First-principles data

AlGe2La, (001)-oriented slab, roughly 7 angstroms thick, using the ordered phase's crystallographic axes, outermost aluminum atoms replaced by copper by HSE06 → calculated band-gap energy 0.00 eV
CaGeIr2Ti [I-4m2, No. 119] by HSE12s → calculated band-gap energy 0.00 eV
AuGeTe4, (100)-oriented slab, film thickness ~10 Å, plane indexed on the ordered lattice by HSEsol+SOC → calculated band-gap energy 0.00 eV
O2Te [Pmc2_1, No. 26] by evGW@r²SCAN → calculated band-gap energy 5.01 eV; vs experiment: O2Te (amorphous): optical gap = 3.44 eV
(0 1 0) CoNiSi2Ti2 surface [Pmc2_1, No. 26], 13.8-Å-thick slab by HSE06 → calculated band-gap energy 0.00 eV
CuSr2 [I4/mcm, No. 140] by N12 → calculated band-gap energy 0.00 eV
(1 0 0) SnZr2 surface [Pnma, No. 62], 5.9-Å-thick slab by HISS → calculated band-gap energy 0.00 eV
CaCo4Sn6 [I-42m], (001) surface, 9.3 Å film by PBEsol+DMFT → calculated band-gap energy 0.00 eV
(1 0 1) AlPd4Sc5 surface [P4/mmm, No. 123], 9.7-Å-thick slab by PBEsol → calculated band-gap energy 0.00 eV
(0 1 0) CGe2La2Mn2 surface [C2/m, No. 12], 4.1-Å-thick slab by PBEsol+DMFT → calculated band-gap energy 0.00 eV
(1 1 0) CoNi3 surface [P4/mmm, No. 123], 5.2-Å-thick slab by optPBE-vdW → calculated band-gap energy 0.00 eV
CuGeMnNiO6 [R3, No. 146] by optPBE-vdW (remark: not the ground state) → calculated band-gap energy 0.00 eV
(11-20) In4P4SZn surface [R3m, No. 160], 6.2-Å-thick slab by HSE06 → calculated band-gap energy 1.34 eV
CrGe2 [Pnma], (001) surface, 8.2 Å film by r²SCAN → calculated band-gap energy 0.00 eV
W3Mo2S10 [Cm], sheet, 2 layers by r²SCAN+D3(BJ)-ATM → calculated band-gap energy 1.34 eV
(0 0 1) SnTa surface [P2_13, No. 198], 13.5-Å-thick slab by HSE06 → calculated band-gap energy 0.00 eV
(1 1 0) AlMn2Si surface [P4/mmm, No. 123], 8.1-Å-thick slab by HISS → calculated band-gap energy 0.00 eV
Ag3BaIn3Sr2Y3 [Imm2, No. 44] by r²SCAN → calculated band-gap energy 0.00 eV
TiAuAl [F-43m] by WC → calculated band-gap energy 0.69 eV
Pb2CN2BrCl [Cm] by PBEsol → calculated band-gap energy 2.29 eV
Ag5Al4 [I4/mmm], (110) surface, 12.3 Å film by HSE06 → calculated band-gap energy 0.00 eV
BaRuP [P4/nmm] by BEEF-vdW → calculated band-gap energy 0.00 eV
HfS2Te2Zr [C2/m, No. 12] by HSE06+D3(BJ) → calculated band-gap energy 0.00 eV
Ta7Se12 [C2/m] by r²SCAN → calculated band-gap energy 0.00 eV